LiAgSbNi3O8 (space group R3m); GGA-PBEsol; calculated density 5.956 g/cc; avg. NN distance r_NN 1.954 Å; a 5.888 Å; unit-cell edge length c 15.06 Å; ⟨d_NN⟩ (Sb site, 6-fold coordination) 2.023 Å
GaAlSb2 (space group Pmc21), +5.4% shear strain between [100] and [010]; HSE06@PBE; calculated band gap 0.75 eV
zircon gadolinium orthovanadate, +2% biaxial strain in the (110) plane; LAK; hole conductivity effective mass (directional harmonic mean) 5.112 m_0; largest atomic spin magnetic moment 6.702 Bohr magnetons
LaLuAl2O6 (space group R32), +2.4% biaxial strain in the (0001) plane; HSE06@PBE; calculated E_g^dir 6.896 eV
BaCaSn2O6 (space group P4/mmm); PET-OMat-S (machine-learned potential) (remark: without LO-TO splitting); maximum zone-center phonon frequency (no LO-TO splitting) 735 cm-1
WNb2 (space group P-3m1), +1% biaxial strain in the (0001) plane, other dimensions held; GGA-PBE; minimum optical phonon frequency ω_min at the Γ point (imaginary modes negative) 139.5 cm-1
SnGeN2 (space group I-42d), at 16 GPa; r²SCAN; volume change -11.61 %
GaSBr (space group Pmmn), -3.6% uniaxial strain along [010]; PBE+D3(BJ); maximum distance from S to its first-shell neighbors 2.456 Å; mean transverse normal strain 1.812 %
Sr2RuO2S2 (space group Imm2), +2% biaxial strain in the (001) plane; r²SCAN; ΔE vs. the undeformed cell 8.663 meV atom⁻¹; mean in-plane stress σ_∥ (positive = tensile) 3.715 GPa
NaAgCl2 (space group P-3m1), -1.5% biaxial strain in the (0001) plane; PET-MAD-S 1.6 (machine-learned potential); V/N 21.5 Å3/atom
BaMnAsCl (space group Cm); HSE; largest atomic spin magnetic moment 4.411 Bohr magnetons
In2GaAlO4 (space group P-3m1); SevenNet-l3i5 (machine-learned potential); minimum optical phonon frequency ω_min at the Γ point (imaginary modes negative) 35.34 cm-1